{"formula": "tetragonal Fe₂Ni", "sg": "I4/mmm, no. 139", "case": "point defect Cr_Fe, under -2% of biaxial strain in the (001) plane, 1 in 18", "xc": "PBE", "remark": "doubtful", "lattice constant a [angstrom]": 2.439, "cell length c [angstrom]": 11.28, "average distance from the dopant site to its 12 nearest neighbors [angstrom]": 2.519, "change in cell volume per atom [%]": -0.115}
{"formula": "beta-GaAlO₃(100)", "case": "11.7 Å film", "xc": "PBEsol", "surface energy σ [J m⁻²]": 0.77}
{"formula": "W2GeSi3", "sg": "Amm2", "case": "(010) surface, 9.2 Å film", "xc": "PW91", "work function φ [eV]": 4.49}
{"formula": "tetragonal LaOBiTe₂(110)", "sg": "P4/nmm, no. 129", "case": "4.2 Å film", "xc": "r2SCAN+D4", "remark": "doubtful: the cells may differ in a second way, such as a distortion that only some of them made, so their differences needn't come from the stated change", "ionization potential [eV]": 4.96}
{"formula": "orthorhombic WMo₂Si₆", "sg": "C222, no. 21", "xc": "PET-OMAD-S (machine-learned potential)", "formation energy per atom [eV atom⁻¹]": -0.52}
{"formula": "trigonal Mo₂S₂SeTe", "sg": "P3m1, no. 156", "case": "point defect P_Te, 1 in 4", "xc": "r2SCAN", "remark": "doubtful: it includes the strain energy of another functional's geometry", "substitution energy [eV]": 0.11}
{"formula": "orthorhombic PtNiSi₂(100)", "sg": "Pmn2₁, no. 31", "case": "5.2 Å film", "xc": "MACE-MPA-0 (machine-learned potential)", "surface energy σ [J m⁻²]": 1.59}
{"formula": "double perovskite K₂AgSbCl₆", "xc": "PBE", "density ρ [g cm⁻³]": 2.830, "avg. NN distance rNN [angstrom]": 2.883, "lattice constant a [angstrom]": 10.69, "avg. distance from K to its 12 NNs [angstrom]": 3.780}